Calculated properties

According to vdW-DF-cx, a (0 1 0)-oriented surface of ordered Ge0.5Si0.5O2 (Cmmm) (6.2 Å film) has a surface energy of 1.21 J m-2. At the PBE+D3 level, a (11-20)-oriented surface of AgAuIn2O4 (P-6m2) (8.2 Å film) (remark: doubtful: it includes the strain energy of another functional's geometry) shows a surface energy of 1.28 J m-2. At the DFT (PBE) level, a (0001)-oriented surface of AuAg3 (P6_3/mmc) (9.6 Å film) shows a surface energy of 0.70 J m-2. According to MACE-MPA-0 (machine-learned potential), a (0 0 1)-oriented surface of Cu2As (P4/nmm) (11.9 Å film) has a surface energy of 0.45 J m-2. At the DFT (PBEsol) level, a (0 1 0)-oriented surface of HfTa2NbC4 (C2/m) (7.9 Å film) shows a surface energy of 3.64 J m-2. According to r2SCAN meta-GGA, a (1 1 0)-oriented surface of TiSiGe (F222) (4.2 Å film) (remark: doubtful: it includes the strain energy of another functional's geometry) has a surface energy of 1.72 J m-2. At the RPBE level, a (11-20)-oriented surface of ordered Mg0.5Zn0.5Se (R3m) (6.1 Å film) shows a surface energy of 0.36 J m-2. According to PET-OMat-S (machine-learned potential), a (0 1 0)-oriented surface of ordered Hf0.5Zr0.5O2 (Pc) (15.1 Å film) has a surface energy of 1.68 J m-2. According to DFT (PBEsol), a (1 1 1)-oriented surface of AuCd3 (Pm-3m) (7.4 Å film) has a surface energy of 0.52 J m-2. According to PET-OMat-S (machine-learned potential), a (0 0 1)-oriented surface of MnFe2 (Fmmm) (11.9 Å film) has a surface energy of 2.49 J m-2. According to r2SCAN meta-GGA, a (10-10)-oriented surface of TiPdGe (P-62m) (18.9 Å film) has a surface energy of 1.70 J m-2. At the SevenNet-0 (machine-learned potential) level, a (1 1 1)-oriented surface of L12 Fe3Pt (Pm-3m) (6.5 Å film) shows a surface energy of 1.36 J m-2.